* Ca4Au3Sn (Pmm2): r²SCAN cell volume per atom 26 A^3/atom